| formula | system | theory | remark | final-state energy relative to the isolated neutral dangling bond and gas-phase HCl [eV] |
|---|---|---|---|---|
| Si dangling bond with mixed Ge/O/Si backbonding near the interface of a HfO$_{2}$/SiO$_{2}$ stack on Si$_{0.75}$Ge$_{0.25}$(001) pseudomorphic to Si | 0.6 Å into the Si0.75Ge0.25 from interface 1, the upper (001) face of Si0.75Ge0.25 against SiO2, total charge 0, reaction: Si• + HCl → Si-Cl + H | DFT-r2SCAN | one path at one site in one model; the released atom ends up bonded, not free; an end point may not be fully relaxed; the products have a lower arrangement; not checked against measurements | -0.14 |